Calculated properties

compound, symmetry, theory, shear modulus [GPa], Young's modulus [GPa]
CsTl2Fe3O6, P321, r2SCAN+rVV10, 24, 63